{"compound": "reaction SiC* → C* + Si* on γ-TiAl(110)", "method": "non-spin-polarized r2SCAN+rVV10//rev-vdW-DF2", "remark": "the same calculation in rev-vdW-DF2 missed its lab check; these minima needn't be the lowest", "activation barrier of the forward step, referenced to the local minimum just before the saddle point [eV]": 0.741, "reverse activation energy relative to the adjacent product-side local minimum [eV]": 0.260}
{"compound": "amorphous InGaZnO4 generated with a cooling rate of 3 K/ps", "system": "O atom (bonded to 3 Ga; 3.09 Å from the defect) at an O vacancy (charge +2; the missing O was bonded to 2 In and 1 Zn; nearest metals In at 2.2 Å, Zn at 2.5 Å, Ga at 2.9 Å, In at 3.4 Å and Zn at 3.5 Å)", "method": "HSE06 on r2SCAN geometries", "remark": "such values missed their lab check; a learned potential made the glass", "¹⁷O quadrupolar coupling constant C_Q [MHz]": 6.23}
{"compound": "5-layer stack of WSe2 in AbA CaC AbA BcB CaC stacking", "system": "sites lettered from the bottom, anions in capitals", "method": "rev-vdW-DF2", "remark": "not checked against measurements", "electrostatic potential offset of layer 2 relative to layer 1 (averaged over each layer's atoms, layers labelled from the bottom) [mV]": 60.7, "electrostatic potential offset of layer 3 relative to layer 2 (averaged over each layer's atoms, layers labelled from the bottom) [mV]": -51.9, "electrostatic potential offset of layer 4 relative to layer 3 (averaged over each layer's atoms, layers labelled from the bottom) [mV]": -53.4, "electrostatic potential offset of layer 5 relative to layer 4 (averaged over each layer's atoms, layers labelled from the bottom) [mV]": -62.0}
{"compound": "the reaction AlHCl* → AlCl* + H* on Co(0001)", "method": "r2SCAN+rVV10//rev-vdW-DF2", "remark": "the same calculation in rev-vdW-DF2 missed its lab check; the saddle is mainly another motion than the bond's breaking", "forward barrier Ea,fwd, referenced to the adsorbed reactant [eV]": 0.21}
{"compound": "R-stacked bilayer MoS2 halfway between the AbA BcB and AbA CaC stackings", "system": "sites lettered from the bottom, anions in capitals, in an applied vertical field D/ε0, positive upward, atoms held fixed", "method": "r2SCAN+rVV10", "remark": "not checked against measurements", "relative energy with respect to AbA BcB stacking at a field of 2 V/nm [meV per unit cell]": 13.98}
{"compound": "hydroxylated monoclinic HfO2(001), with 7.6 bridging OH per nm², after replacing 7.6 OH per nm² by Br", "system": "reaction OH(surface) + 1/2 Br2(g) → Br(surface) + 1/2 O2(g) + 1/2 H2(g), 1.05 nm² cell", "method": "rev-vdW-DF2//r2SCAN+rVV10", "remark": "not checked against measurements", "mean energy of reaction for building up this coverage from zero [eV]": 2.19}
{"compound": "displacement of H2O from neutral [MnF3(H2O)3] by F⁻ in water to give the [MnF4(H2O)2]⁻ anion", "method": "r2SCAN-D4/SMD//B3LYP-D4 with 12 explicit outer waters", "remark": "the same calculation in ωB97M-V/SMD missed its lab check; the method's mean absolute error on like measurements is 1.9 log units", "lg K for complex formation at 25 °C": 2.3}
{"compound": "polar orthorhombic (Pca21) ZrO2 with Y on 6.25% of the cation sites and compensating vacancies on 1.56% of the O sites", "system": "(001) film at 0% biaxial strain, one quasi-random Zr30Y2O63 cell, single domain, axis 1 the long one and 3 along the polarization as counted from fluorite", "method": "r2SCAN+rVV10", "clamped-ion term e33^(0) [C/m²]": 0.61, "relaxed-ion minus clamped-ion piezoelectric constant e33 [C/m²]": -2.12, "unrelaxed-ion elastic constant C33 [GPa]": 416}